First-principles data

strontium hafnium oxide Sr4Hf3O10 (Cmce, #64) by r²SCAN (remark: has imaginary modes) -> electronic dielectric constant 3.94, refractive index n 1.99, birefringence 0.020, reflectance in the transparent region below the gap 0.109, electronic contribution to the polarizability 28.7 Å³ per formula unit, highest longitudinal-optic (LO) polar mode frequency 734 1/cm
strontium cobalt oxide SrCo4O8 (C2/m, #12) by HSE -> electronic dielectric constant 5.23, refractive index n 2.29, birefringence 0.893, reflectance in the transparent region below the gap 0.153, electronic contribution to the polarizability 22.4 Å³ per formula unit
Mo2Se3S (P3m1, #156) by HSE -> electronic dielectric constant 12.3, refractive index n 3.51, birefringence 1.426, reflectance in the transparent region below the gap 0.310, electronic contribution to the polarizability 22.6 Å³ per formula unit
strontium magnesium tin nitride SrMg3SnN4 (Cm, #8) by HSE -> electronic dielectric constant 5.33, refractive index n 2.31, birefringence 0.023, reflectance in the transparent region below the gap 0.156, electronic contribution to the polarizability 17.9 Å³ per formula unit
SrAl12O19 (P63mc) by HSE -> electronic dielectric constant 3.05, refractive index n 1.75, birefringence 0.006, reflectance in the transparent region below the gap 0.074, electronic contribution to the polarizability 28.6 Å³ per formula unit; vs observed: SrAl12O19 (P63/mmc): refractive index 1.694 (at 589 nm, along c)
orthorhombic perovskite sodium metatantalate (Pnma, #62) by HSE -> electronic dielectric constant 4.39, refractive index n 2.10, birefringence 0.012, reflectance in the transparent region below the gap 0.125, electronic contribution to the polarizability 7.41 Å³ per formula unit
Li3Ba2NbN4 (C2/c) by r²SCAN -> electronic dielectric constant 5.52, ε_ionic 12.7, refractive index n 2.35, birefringence 0.047, reflectance in the transparent region below the gap 0.162, electronic contribution to the polarizability 22.1 Å³ per formula unit
talc-1A (Mg3Si4O10(OH)2) by r2SCAN and r2SCAN+rVV10 -> electronic dielectric constant 2.50, ε_ionic 2.79, refractive index n 1.58, birefringence 0.043, reflectance in the transparent region below the gap 0.050, electronic contribution to the polarizability 17.6 Å³ per formula unit; vs observed: refractive index 1.54 (talc, at 589 nm, single value for birefringent mineral), size of the birefringence 0.05 (talc, approximate value)
iron rhodium niobium oxide FeRhNbO6 (P42nm, #102) by PBEsol+U -> electronic dielectric constant 16.1, ε_ionic 39.8, refractive index n 4.02, birefringence 0.376, reflectance in the transparent region below the gap 0.362, electronic contribution to the polarizability 19.5 Å³ per formula unit
FePtSbO6 (P-31c, #163) by r2SCAN+U and HSE06 -> electronic dielectric constant 5.74, ε_ionic 10.3, refractive index n 2.40, birefringence 0.215, reflectance in the transparent region below the gap 0.169, electronic contribution to the polarizability 14.5 Å³ per formula unit
LaWO4Cl (Pnma) by r²SCAN -> electronic dielectric constant 4.05, ε_ionic 14.8, refractive index n 2.01, birefringence 0.040, reflectance in the transparent region below the gap 0.113, electronic contribution to the polarizability 13.5 Å³ per formula unit
α-dicalcium diphosphate by r²SCAN -> electronic dielectric constant 2.62, ε_ionic 5.70, refractive index n 1.62, birefringence 0.015, reflectance in the transparent region below the gap 0.056, electronic contribution to the polarizability 12.0 Å³ per formula unit; vs observed: refractive index 1.605 (α, single crystal, at 589 nm, greatest principal value)
germanium(IV) sulfate (Ge(SO4)2) (C2/c, #15) by r2SCAN and r2SCAN+rVV10 -> electronic dielectric constant 2.50, ε_ionic 1.89, refractive index n 1.58, birefringence 0.155, reflectance in the transparent region below the gap 0.051, electronic contribution to the polarizability 11.2 Å³ per formula unit
Sr5TeSe4 (I4/m, #87) by HSE -> electronic dielectric constant 4.81, refractive index n 2.19, birefringence 0.005, reflectance in the transparent region below the gap 0.140, electronic contribution to the polarizability 42.4 Å³ per formula unit
La6MnSn2S14 (P3) by r2SCAN and PBEsol+U -> electronic dielectric constant 7.50, ε_ionic 12.0, refractive index n 2.74, birefringence 0.020, reflectance in the transparent region below the gap 0.216, electronic contribution to the polarizability 91.9 Å³ per formula unit
sodium platinum sulfide Na2PtS2 (Cmc21, #36) by HSE -> electronic dielectric constant 5.31, refractive index n 2.30, birefringence 0.750, reflectance in the transparent region below the gap 0.156, electronic contribution to the polarizability 14.1 Å³ per formula unit
spinel zinc aluminum selenide by r²SCAN -> electronic dielectric constant 7.05, ε_ionic 4.91, refractive index n 2.66, birefringence 0.000, reflectance in the transparent region below the gap 0.205, electronic contribution to the polarizability 23.7 Å³ per formula unit
strontium zinc platinum oxide Sr3ZnPtO6 (R-3c, #167) by r²SCAN -> electronic dielectric constant 4.34, ε_ionic 8.74, refractive index n 2.08, birefringence 0.153, reflectance in the transparent region below the gap 0.123, electronic contribution to the polarizability 18.8 Å³ per formula unit
silver nickel indium fluoride AgNiInF6 (P-31c, #163) by HSE -> electronic dielectric constant 2.31, refractive index n 1.52, birefringence 0.047, reflectance in the transparent region below the gap 0.043, electronic contribution to the polarizability 9.46 Å³ per formula unit
Ba2CuTeO6 (P-1) by HSE -> electronic dielectric constant 3.92, refractive index n 1.98, birefringence 0.087, reflectance in the transparent region below the gap 0.108, electronic contribution to the polarizability 16.7 Å³ per formula unit
C4H12Cl2FeO4 (P21/c, #14) by r2SCAN+rVV10 and HSE06 -> electronic dielectric constant 2.55, ε_ionic 1.42, refractive index n 1.60, birefringence 0.086, reflectance in the transparent region below the gap 0.053, electronic contribution to the polarizability 17.8 Å³ per formula unit
titanium tungsten oxide TiWO4 (P2/m, #10) by r2SCAN+U and PBEsol+U -> electronic dielectric constant 7.37, ε_ionic 52.7, refractive index n 2.72, birefringence 0.110, reflectance in the transparent region below the gap 0.213, electronic contribution to the polarizability 10.8 Å³ per formula unit
Ge2S3 (Pnma, #62) by r2SCAN and r2SCAN+rVV10 -> electronic dielectric constant 8.95, ε_ionic 7.31, refractive index n 2.99, birefringence 0.275, reflectance in the transparent region below the gap 0.249, electronic contribution to the polarizability 17.9 Å³ per formula unit; vs observed: Ge2S3 (amorphous): refractive index 2.3 (glass)
sodium nickel chromium fluoride Na2NiCrF7 (Imma, #74) by r2SCAN+U and HSE06 -> electronic dielectric constant 2.14, refractive index n 1.46, birefringence 0.019, reflectance in the transparent region below the gap 0.035, electronic contribution to the polarizability 8.90 Å³ per formula unit, highest longitudinal-optic (LO) polar mode frequency 646 1/cm